First-principles data

MS-B86bl run on Sc₅InAl₂ intermetallic in I4/mcm, tetragonal finished: average DOS within approximately ±0.4 eV of the Fermi level = 0.954 states/eV per atom
HSE12s run on Li₂BaSrBi₂ intermetallic in P3̄m1, trigonal, (112̄0) face, 9.9 Å thin film finished: calculated minimum direct band gap = 1.017 eV
r2SCAN+D3(BJ) run on VPd₂Au₂ intermetallic in I4/mmm, tetragonal, neutral palladium vacancy defect, 25-site supercell finished: average DOS within approximately ±0.4 eV of the Fermi level = 0.730 states/eV per atom
BEEF-vdW run on Ta3Nb2C5 in Immm finished: average DOS within approximately ±0.2 eV of the Fermi level = 0.338 states/eV per atom
r²SCAN run on indium gallium aluminum antimonide In₃Ga₂AlSb₆ in Pmm2, orthorhombic, germanium replacing antimony (site 5 of 6), site fraction 1/12 finished: calculated largest spacing between adjacent energy levels near the Fermi level = 0.242 eV, calculated energy gap between occupied and unoccupied states = 0.000 eV
BEEF-vdW run on Pd6Zn2B in Fm-3m, (111) surface, 4.6 Å film finished: WF = 5.16 eV
GGA-PBEsol run on Ni2TlSe2 in I4/mmm, (101) surface, 7.3 Å film finished: WF = 4.83 eV
r²SCAN run on MnGa₁₂ intermetallic in Im3̄, cubic, (0 0 1) face, 3.7 Å thin film finished: surface energy per unit area = 0.64 J/m^2